Simulation summary

compound  case  method  remark  C_Q(¹⁷O) [MHz]
low-density amorphous structure of InGaZnO4 at 5.53 grams per cubic centimetre  O atom (bonded to 1 In and 2 Zn; 3.08 Å from the defect) at an O vacancy holding one H (charge -1; as H on metal; the missing O was bonded to 1 In, 2 Ga and 1 Zn; nearest metals Ga at 1.8 Å, In at 2.5 Å, Ga at 2.5 Å, Zn at 2.7 Å and Zn at 2.9 Å)  LAK on r²SCAN geometries  such values missed their lab check; a learned potential made the glass; it may ionize in a larger cell; metals trap two of the electrons, and in HSE06 such forms are almost never as stable as charge +1; includes a lasting rearrangement of the glass  5.00